Calculated properties

When ordered WS1.5Se0.5 (P2_1/m, monoclinic) is calculated with DFT-LDA, the calculated largest E_g near the Fermi energy is 0.875 eV and the calculated highest occupied to lowest unoccupied eigenvalue gap is 0.875 eV. When Sb_Te (7-fold site) in PtNaKTe2 (Cmc2_1, orthorhombic) (1 in 12) is calculated with HSE (remark: doubtful), the calculated largest E_g near the Fermi energy is 0.749 eV.